Computed values

[r²SCAN] V4Au in I4/m: density = 9.543 g/cm³, mean distance to the nearest neighbour = 2.579 Å, lattice constant a = 6.655 Å, lattice constant c = 3.149 Å, mean distance from the V site to its 14 nearest neighbours = 2.798 Å
[r²SCAN] Rb2AgAuTe2 in P-6m2, at the lattice parameters of K2AgAuTe2: density of states within about 0.2 eV of the Fermi level = 0.029 states/eV per atom
[PBEsol] Li2Al2SeS3 in C2: volume = 20.3 Å³/atom
[HSE06] SbRh3 in Pm-3m: density of states within about 0.2 eV of the Fermi level = 0.252 states/eV per atom, mean Fermi velocity = 5.039 10⁵ m/s